Calculated properties

Within DFT-r2SCAN, thortveitite-type In$_{2}$Ge$_{2}$O$_{7}$ (No. 12) (under biaxial strain of +1.5% in the (001) plane, other dimensions fixed) is found to have an average nearest-neighbor distance ⟨d$_{NN}$⟩ of 1.826 angstrom and a minimum distance from In to its nearest neighbors of 2.153 angstrom.

Within r2SCAN+D3(BJ), ZnAsS3 (C2/m) (on the lattice of ZnPS3) (remark: without LO-TO splitting) is found to have a highest phonon wavenumber at q = 0 (without LO–TO splitting) of 445 cm^-1.